{"formula": "the gas-phase abstraction VCl4 + H → VCl3 + HCl", "xc": "PBE0-D3(BJ)//ωB97X-D3(BJ)", "remark": "the same calculation in ωB97M-V missed its lab check on activation energies", "activation enthalpy at 298 K (from separated reactants, triplet path) [kJ/mol]": 0.6}
{"formula": "the gas-phase reaction HCl + SiH(OSiH3)3 → H2 + SiCl(OSiH3)3", "case": "second reactant: a molecular model of a hydride; surface modeled: silica", "xc": "CCSD(T)//ωB97X-D3(BJ)", "remark": "not checked against measurements", "activation enthalpy at 298 K (from separated reactants, singlet path) [kJ/mol]": 139.9}
{"formula": "gas-phase reaction P(NMe2)3 + HF → PF(NMe2)2 + HNMe2", "xc": "r²SCAN-D4//PBE0-D3(BJ)", "remark": "not checked against measurements; the barrier from the reactants' complex may be much higher", "activation enthalpy at 298 K (one step, from separated reactants) [kJ/mol]": 43.4}
{"formula": "the gas-phase reaction SiF4 + NH3 → SiF3(NH2) + HF", "xc": "CCSD(T)//PBE0-D3(BJ)", "remark": "not checked against measurements; the barrier from the reactants' complex may be much higher", "activation enthalpy at 298 K (one step, from separated reactants) [kJ/mol]": 116.5}
{"formula": "gas-phase ligand-exchange reaction MoO2F2 + SiH2Cl2 → MoO2ClF + SiH2ClF", "xc": "PW6B95-D3(BJ)//ωB97X-D3(BJ)", "remark": "not checked against measurements", "activation enthalpy at 298 K (from separated reactants, singlet path) [kJ/mol]": 41.5}
{"formula": "gas-phase reaction PH2(NEtMe) → PH3 + MeN=CHMe", "xc": "ωB97M(2)//PBE0-D3(BJ)", "remark": "not checked against measurements", "activation enthalpy at 298 K (one step) [kJ/mol]": 338.9}
{"formula": "gas-phase reaction Zn(NEtMe)2 + NH3 → Zn(NH2)(NEtMe) + HNEtMe", "xc": "ωB97M-V//PBE0-D3(BJ)", "remark": "not checked against measurements; the barrier from the reactants' complex may be much higher", "activation enthalpy at 298 K (one step, from separated reactants) [kJ/mol]": 3.7, "Gibbs energy of activation at 298 K and 1 bar (one step, from separated reactants) [kJ/mol]": 51, "Gibbs energy of activation at 500 K and 1 bar (one step, from separated reactants) [kJ/mol]": 83, "Gibbs energy of activation at 700 K and 1 bar (one step, from separated reactants) [kJ/mol]": 115}
{"formula": "gas-phase reaction MoOF4 + SiH(OSiH3)3 → MoO(Si(OSiH3)3)F3 + HF", "case": "second reactant: a molecular model of a hydride; surface modeled: silica", "xc": "r²SCAN-D4//ωB97X-D3(BJ)", "remark": "not checked against measurements; another of the model's groups binds in the highest saddle, which may lie too low", "activation enthalpy at 298 K (from separated reactants, singlet path) [kJ/mol]": 145.3}
{"formula": "gas-phase abstraction from IrCl3 by atomic hydrogen to form IrCl2 and HCl", "xc": "CCSD(T)//ωB97X-D3(BJ)", "remark": "the same calculation in ωB97M-V missed its lab check on activation energies; strong spin-orbit coupling is left out; its basis overbinds saddles with such heavy atoms, so the barrier is probably too low", "activation enthalpy at 298 K (from separated reactants, quartet path) [kJ/mol]": -163.4}
{"formula": "ligand-exchange reaction CpNi(allyl) + SiH2Cl2 → CpNiH + SiHCl2CH2CHCH2 in the gas phase", "xc": "PBE0-D3(BJ)//ωB97X-D3(BJ)", "remark": "not checked against measurements; the saddle lies below the separated products; part of the path wasn't followed, so the barrier may be higher", "activation enthalpy at 298 K (from separated reactants, singlet path) [kJ/mol]": 71.9}
{"formula": "the gas-phase reaction HCl + cyclo[OSiH2OSiH2OSiH2OSiH2] → HOSiH2OSiH2OSiH2OSiH2Cl", "case": "second reactant: a molecular model of a siloxane ring of four Si; surface modeled: silica", "xc": "ωB97M-V//ωB97X-D3(BJ)", "remark": "not checked against measurements; part of the path wasn't followed, so the barrier may be higher", "activation enthalpy at 298 K (from separated reactants, singlet path) [kJ/mol]": 78.4}
{"formula": "gas-phase reaction SiMe2(NMe2)2 + H2O → SiMe(NMe2)2(OH) + CH4", "xc": "ωB97M(2)//PBE0-D3(BJ)", "remark": "not checked against measurements; the barrier from the reactants' complex may be much higher", "activation enthalpy at 298 K (one step, from separated reactants) [kJ/mol]": 191.8}
{"formula": "gas-phase reaction HfCpCl3 + Si(OCH3)(OSiH3)3 → Hf(CH3O)Cl3 + Si(OSiH3)3(cyclo[CHCHCHCHCH])", "case": "second reactant: a molecular model of a methoxy group; surface modeled: silica", "xc": "PBE0-D3(BJ)//ωB97X-D3(BJ)", "remark": "not checked against measurements; another of the model's groups binds in the highest saddle, which may lie too low", "activation enthalpy at 298 K (from separated reactants, singlet path) [kJ/mol]": 149.4}
{"formula": "gas-phase reaction BiPh3 + NH3 → BiPh2(NH2) + C6H6", "xc": "ωB97M(2)//PBE0-D3(BJ)", "remark": "not checked against measurements; the barrier from the reactants' complex may be much higher", "activation enthalpy at 298 K (one step, from separated reactants) [kJ/mol]": 167.5}
{"formula": "the gas-phase protolysis TiCl4 + CH3OH → Ti(CH3O)Cl3 + HCl", "xc": "ωB97M-V//ωB97X-D3(BJ)", "remark": "this method missed its lab check on activation energies", "activation enthalpy at 298 K (from separated reactants, singlet path) [kJ/mol]": 19.3}
{"formula": "silyl-transfer reaction Ga(C2H5)3 + Si2H6 → Ga(C2H5)2(SiH3) + SiH3CH2CH3 in the gas phase", "xc": "PW6B95-D3(BJ)//ωB97X-D3(BJ)", "remark": "not checked against measurements", "activation enthalpy at 298 K (from separated reactants, singlet path) [kJ/mol]": 111.8}
{"formula": "oxidative addition reaction Ru(dmbd)(CO)2 + SiH2Cl2 → Ru(SiH2Cl)(dmbd)Cl(CO)2 in the gas phase", "case": "dmbd: 2,3-dimethylbutadiene", "xc": "PW6B95-D3(BJ)//ωB97X-D3(BJ)", "remark": "the same calculation in ωB97M-V missed its lab check on activation energies; part of the path wasn't followed, so the barrier may be higher", "activation enthalpy at 298 K (from separated reactants, singlet path) [kJ/mol]": -9.3}
{"formula": "insertion GeH4(g) + SiCl2(g) → GeH3SiHCl2(g)", "xc": "CCSD(T)//ωB97X-D3(BJ)", "remark": "the same calculation in ωB97M-V missed its lab check on activation energies; its basis overbinds saddles with such heavy atoms, so the barrier is probably too low", "activation enthalpy at 298 K (from separated reactants, singlet path) [kJ/mol]": 86.7}
{"formula": "gas-phase reaction AsF3 + NH3 → AsF2(NH2) + HF", "xc": "PBE0-D3(BJ)", "remark": "not checked against measurements; the barrier from the reactants' complex may be much higher", "activation enthalpy at 298 K (one step, from separated reactants) [kJ/mol]": 44.0, "activation entropy at 298 K and 1 bar (one step, from separated reactants) [J/(mol K)]": -142}
{"formula": "the gas-phase reaction Ti(N(CH3)2)4 → Ti(CH3NCH2)(N(CH3)2)2 + HN(CH3)2", "xc": "ωB97M(2)//PBE0-D3(BJ)", "remark": "the same calculation in ωB97M-V missed its lab check on main-group barriers; the saddle lies below the separated products", "activation enthalpy at 298 K (one step) [kJ/mol]": 148.5}
{"formula": "gas-phase reaction MoOF3 + SiH4 → Mo(O)HF2 + SiH3F", "xc": "PBE0-D3(BJ)", "remark": "not checked against measurements", "activation enthalpy at 298 K (one step, from separated reactants) [kJ/mol]": 13.1, "activation entropy at 298 K and 1 bar (one step, from separated reactants) [J/(mol K)]": -160}
{"formula": "gas-phase oxidative-addition pathway from RhH(CO)3 + SiH2Cl2 to RhH(SiH2Cl)Cl(CO)3", "xc": "PW6B95-D3(BJ)//ωB97X-D3(BJ)", "remark": "the same calculation in ωB97M-V missed its lab check on activation energies", "activation enthalpy at 298 K (from separated reactants, singlet path) [kJ/mol]": 60.4}
{"formula": "gas-phase reaction Se(NEt2)2 → Se(NHEt)(NEt2) + C2H4", "xc": "PBE0-D3(BJ)", "remark": "not checked against measurements", "activation enthalpy at 298 K (one step) [kJ/mol]": 255.0, "activation entropy at 298 K and 1 bar (one step) [J/(mol K)]": 0}
{"formula": "gas-phase reaction TiH4 + NH3 → TiH3(NH2) + H2", "xc": "CCSD(T)//PBE0-D3(BJ)", "remark": "not checked against measurements; the reactants first form a complex; the barrier from the reactants' complex may be much higher", "activation enthalpy at 298 K (one step, from separated reactants) [kJ/mol]": -40.6}
{"formula": "gas-phase reaction Nb(NEt2)5 → NbH(NEt2)4 + EtN=CHMe", "xc": "r²SCAN-D4//PBE0-D3(BJ)", "remark": "not checked against measurements", "activation enthalpy at 298 K (one step) [kJ/mol]": 135.3}
{"formula": "gas-phase reaction Co(EtCp)2 + NH3 → Co(EtCp)(NH2) + EtCpH", "xc": "ωB97M-V//PBE0-D3(BJ)", "remark": "not checked against measurements; a ground state's spin is unsure; the products need a change of spin; the barrier from the reactants' complex may be much higher", "activation enthalpy at 298 K (one step, from separated reactants) [kJ/mol]": 138.7, "Gibbs energy of activation at 298 K and 1 bar (one step, from separated reactants) [kJ/mol]": 183, "Gibbs energy of activation at 500 K and 1 bar (one step, from separated reactants) [kJ/mol]": 215, "Gibbs energy of activation at 700 K and 1 bar (one step, from separated reactants) [kJ/mol]": 247}
{"formula": "gas-phase reaction BiH2(NEtMe) → BiH2(NHMe) + C2H4", "xc": "r²SCAN-D4//PBE0-D3(BJ)", "remark": "not checked against measurements", "activation enthalpy at 298 K (one step) [kJ/mol]": 225.3}
{"formula": "gas-phase reaction TiCl3(NHiPr) → TiCl3(NH2) + propene", "xc": "ωB97M-V//PBE0-D3(BJ)", "remark": "not checked against measurements", "activation enthalpy at 298 K (one step) [kJ/mol]": 267.3, "Gibbs energy of activation at 298 K and 1 bar (one step) [kJ/mol]": 263, "Gibbs energy of activation at 500 K and 1 bar (one step) [kJ/mol]": 260, "Gibbs energy of activation at 700 K and 1 bar (one step) [kJ/mol]": 256}
{"formula": "gas-phase oxidative addition Ir(acac)(cod) + H2O → IrH(acac)(cod)(OH)", "case": "acac: acetylacetonate, cod: 1,5-cyclooctadiene", "xc": "r²SCAN-D4//ωB97X-D3(BJ)", "remark": "the same calculation in ωB97M-V missed its lab check on activation energies", "activation enthalpy at 298 K (from separated reactants, singlet path) [kJ/mol]": 113.4}
{"formula": "the gas-phase reaction Ti(OMe)3(OiPr) → TiH(OMe)3 + Me2CO", "xc": "CCSD(T)//PBE0-D3(BJ)", "remark": "not checked against measurements; the saddle lies below the separated products", "activation enthalpy at 298 K (one step) [kJ/mol]": 188.7}
{"formula": "gas-phase reaction InH2(NiPr2) → InH + HNiPr2", "xc": "r²SCAN-D4//PBE0-D3(BJ)", "remark": "not checked against measurements", "activation enthalpy at 298 K (one step) [kJ/mol]": 172.5}
{"formula": "gas-phase reaction InCl2(NHEt) → InHCl2 + HN=CHMe", "xc": "PBE0-D3(BJ)", "remark": "not checked against measurements", "activation enthalpy at 298 K (one step) [kJ/mol]": 142.7, "activation entropy at 298 K and 1 bar (one step) [J/(mol K)]": -12}